Crystal; Space group; Case; Theory; Result
C8H16N2O12Se2V2; P-1, no. 2; -; r2SCAN+rVV10 shifted to the HSE06 gap; "long-wavelength limit of the optical refractive index n∞ 1.71; high-frequency relative permittivity 2.94; n at 589 nm 1.74; birefringence in the long-wavelength limit 0.145; optical anisotropy Δn (589 nm) 0.162; Abbe number (νd) 35"
Ba2Ni3Si5; Ibam; -; r²SCAN; "dNN(Ni–Si) 2.28 Å; dNN(Ba–Si) 3.29 Å"
CaPb2O2Br2; C2/m, no. 12; -; r2SCAN+rVV10; "formation energy relative to the convex hull 0.0 meV/atom; crystal binding energy relative to isolated atoms 4.25 eV atom⁻¹; mass density 6.45 g cm⁻³; formation energy with SOC -1.730 eV atom⁻¹"
ScMg3Zn8; P3m1; -; r²SCAN; ρλ along the worst axis 19.3 ×10⁻¹⁶ Ω m²
KNaCmTaO5; P4/nmm; -; r²SCAN; "electron DOS mass mde 1.2 m_0; effective density of states in the conduction band at 300 K 3.2e+19 cm⁻³; spacing of the two lowest conduction bands in the spin channel of the CBM 0.48 eV; mh* 3.0 m_0; hole DOS effective mass 4.2 m_0; Nv at 300 K 2.2e+20 cm⁻³"
Sr4TiMo3O12; P2/m; -; r2SCAN+U; V/N 12.6 A^3/atom
Ba2InSnO6; Fm-3m; -; r²SCAN; "ħω_p 1.79 eV; rms band velocity at the Fermi level 1.72 ×10⁵ m/s; ρλ 27.9 ×10⁻¹⁶ Ω m²; degree of transport spin polarisation -100 %"
InGeTaO6; P-31c; -; r2SCAN shifted to the HSE06 gap; "refractive index perpendicular to the c axis at 589 nm 2.11; c-axis refractive index at 589 nm 2.00"
CaMnCuAs2; I-4m2, no. 119; -; r²SCAN; "calcium electric field gradient (Vzz) 0.48 ×10²¹ V/m²; EFG asymmetry parameter η at the Ca site 0.00; magnitude of e²qQ/h at the Ca site 0.472 MHz; highest NQR transition frequency for Ca 0.101 MHz; manganese electric field gradient (Vzz) 1.66 ×10²¹ V/m²; EFG asymmetry parameter η at the Mn site 0.00"
Gd4CoAt5; P-1; -; r2SCAN+rVV10; "dNN(Gd–Co) 2.54 Å; dNN(Gd–At) 3.23 Å"
Pd2CuAu; R-3m, no. 166; -; r²SCAN; "average volume of palladium atoms by Bader partitioning 15.5 Å^3; average volume of copper atoms by Bader partitioning 11.7 Å^3; average volume of gold atoms by Bader partitioning 16.7 Å^3"
NaBaH; P4/nmm, no. 129; -; r2SCAN+rVV10; "average volume of sodium atoms by Bader partitioning 49.3 Å^3; average volume of barium atoms by Bader partitioning 38.2 Å^3; average volume of hydrogen atoms by Bader partitioning 14.7 Å^3"
V6C2N; P-31m; -; r²SCAN; "real permittivity ε′ at 633 nm 4.1; dielectric loss factor ε″ at 633 nm wavelength 30"
Ni2IrSb; P4/mmm, no. 123; antimony-121 Mössbauer spectra; r²SCAN; "chemical isomer shift of antimony with respect to InSb 2.99 mm/s; quadrupole coupling eQV_zz at the Sb site -1.69 mm/s; antimony electric field gradient (Vzz) 3.85 ×10²¹ V/m²; EFG asymmetry parameter η at the Sb site 0.00"
CoAuTe2; R-3m, no. 166; -; r²SCAN; "imaginary part of the interband dielectric function at 0.5 eV 0.77; imaginary part of the interband dielectric function at 0.75 eV 0.03; imaginary part of the interband dielectric function at 1 eV 1.9; imaginary part of the interband dielectric function at 1.25 eV 12; imaginary part of the interband dielectric function at 1.5 eV 14; imaginary part of the interband dielectric function at 2 eV 15"
Gd4GaSbS9; Aea2, no. 41; -; r²SCAN; energy separation to the next valence band of the same spin 0.00 eV
SrZn2SnSi; I4mm, no. 107; -; r²SCAN; mass density 5.57 g cm⁻³
Ruddlesden–Popper Cs2SnI2Cl2; -; -; r2SCAN+rVV10; "average volume of cesium atoms by Bader partitioning 40.1 Å^3; average volume of tin atoms by Bader partitioning 22.1 Å^3; average volume of iodine atoms by Bader partitioning 59.0 Å^3; average volume of chlorine atoms by Bader partitioning 32.1 Å^3"
LuRu3B2; P6/mmm, no. 191; -; r²SCAN; "bare Drude plasma energy 4.53 eV; minimum unscreened plasma energy over polarizations 3.84 eV; lowest plasmon energy ħω_pl 10.75 eV; plasmonic figure of merit −ε′/ε″ at 633 nm 0.17; fraction of incident sunlight absorbed by an opaque specimen 38 %; daylight transmission at 10 nm thickness 32 %"
ScRhTe; F-43m, no. 216; -; r²SCAN; "shear modulus G 52.1 GPa; E 137 GPa; Poisson coefficient 0.31; mass density 7.40 g cm⁻³; bulk modulus (K) 121 GPa; universal elastic anisotropy index 0.01"
Ca2AlSn2; C2/m, no. 12; -; r²SCAN; "ratio of absorption cross-section to particle volume for a small sphere suspended in water at wavelengths of 400 to 700 nm 12 μm²/μm³; ratio of absorption cross-section to particle volume for a small sphere suspended in water at wavelengths of 700 to 1350 nm 5.3 μm²/μm³"
NaPuTeSe; R3m, no. 160; -; r2SCAN+rVV10; magnetization 0.50 T
Pd12GaBi3; P4/mmm; -; r²SCAN; "elastic constant C11 190 GPa; elastic constant C12 122 GPa; elastic constant C13 130 GPa; elastic constant C33 188 GPa; elastic constant C44 50.6 GPa; elastic constant C66 40.5 GPa"
BaSrMg2F8; I-4; -; r²SCAN; "pressure derivative of the band gap 67.2 meV/GPa; computed ∂Eg/∂(ln V) -4.08 eV; computed change in the smallest direct energy gap per unit volumetric strain -4.54 eV; bulk modulus (K) 60.6 GPa"
K2UOSe3; Immm; -; r2SCAN+rVV10; computed band-gap energy 0.56 eV
Mn2Ir5GaB2; P4/mbm, no. 127; iridium-193 Mössbauer spectra; r²SCAN; ⟨δ⟩ relative to Ir metal -0.55 mm/s
RaCuScS3; Cmcm, no. 63; -; r²SCAN; "hole mass along the a-axis 0.44 m_0; hole effective mass along the c axis 1.2 m_0; hole effective mass along the b axis 3.1 m_0"
Hf2NiIr; P21/m, no. 11; -; r²SCAN; "ħω_p 3.76 eV; rms band velocity at the Fermi level 3.89 ×10⁵ m/s; ρλ 14.4 ×10⁻¹⁶ Ω m²; minimum plasma frequency 3.21 eV; largest intraband plasma frequency 4.13 eV; ρλ product along the best axis 12.0 ×10⁻¹⁶ Ω m²"
W3NiRh4; I4/mmm; -; r²SCAN; "reflectance at 450 nm 63 %; reflectance at 550 nm 64 %; reflectance at 633 nm 63 %; reflectance at 650 nm 63 %"
Rh3Te2; P21/m, no. 11; -; HSE; computed band-gap energy 0.00 eV
Ca3MnTa3N8; R-3m; -; r²SCAN; "shear modulus G 135 GPa; E 325 GPa; Poisson coefficient 0.21; mass density 7.45 g cm⁻³; bulk modulus (K) 185 GPa; universal elastic anisotropy index 0.26"
BaMo(PO4)2; P-3, no. 147; -; r2SCAN+U; "Pugh's ductility index (B/G) 1.80; longitudinal sound velocity 4.65 km/s; shear wave velocity 2.63 km/s; Debye velocity 2.92 km/s; Debye characteristic temperature 364 K; minimal lattice thermal conductivity (k_min) 0.97 W/m-K"